DFT results

1. LaYC (Pmmn): r2SCAN+rVV10 atomic volume 25.4 Å^3/atom
2. Y2SbO2 (I4/mmm): DFT-r2SCAN imaginary part of the interband dielectric function at 3 eV 1.1, imaginary part of the interband dielectric function at 5 eV 9.5
3. ZnB₉N (R-3m, rhombohedral): DFT-r2SCAN number of electrons in occupied 3d states per Zn atom 10, zinc 3d band centre (filled states only, valence band top at zero) -7.45 eV, number of electrons in occupied 2p states per B atom 2.2, boron 2p band centre (filled states only, valence band top at zero) -4.71 eV, number of electrons in occupied 2p states per N atom 4.2, nitrogen 2p band centre (filled states only, valence band top at zero) -5.57 eV
4. LiCr5Se8 (Cm): DFT-r2SCAN nearest-neighbour bond length d(Cr–Se) 2.47 Å, nearest-neighbour bond length d(Li–Se) 2.67 Å